compound & symmetry & system & theory & remark & net moment [μB per atom] \\
\hline
nickel aluminum chloride NiAlCl$_6$ & #12 & +4.5% biaxial strain in the (100) plane, other dimensions held & HSE & - & 0.1 \\
Fe$_5$Sn$_7$ intermetallic & #107 & - & MS-PBEl & - & 1.0 \\
Mn$_3$IrCu$_2$Al$_3$ intermetallic & #189 & at 12 GPa & GGA-PBEsol & - & 1.0 \\
FeIr$_6$Cu intermetallic & #123 & -1.2% uniaxial strain along [110] & r²SCAN & - & 0.6 \\
indium ruthenium oxide InRuO$_3$ & #62 & on the lattice of YRuO3 & GGA-PBEsol & - & 0.2 \\
triiron boride & #121 & - & HISS & - & 2.0 \\
Pd3Co2In2 & C2/m & - & MVS & - & 0.6 \\
GaMn$_4$C$_2$As & #187 & at 3 GPa & GGA-PBEsol & - & 0.8 \\
VMnPd$_6$ intermetallic & #123 & - & r²SCAN & - & 0.7 \\
PtNO$_2$F$_6$ & #65 & +0.8% uniaxial strain along [010] & rev-vdW-DF2 & - & 0.1 \\
NbAu$_2$Co intermetallic & #123 & - & HSE & doubtful: the cell isn't fully relaxed & 0.6 \\
V2FeCo3 & C2 & - & r²SCAN & doubtful & 0.8 \\
Co$_2$Ir$_3$NiAl$_6$ intermetallic & #6 & - & OFR2 & - & 0.1 \\
MnPtSe4 & C2/m & - & r²SCAN+rVV10 & - & 0.5 \\
Mn$_3$Fe$_3$Co$_2$Ni$_2$ intermetallic & #99 & -0.75% biaxial strain in the (001) plane & SOGGA & doubtful & 0.8 \\
ordered Gd$_3$Ga$_{0.2}$Al$_{0.8}$ & #146 & - & PBE+U & - & 5.9 \\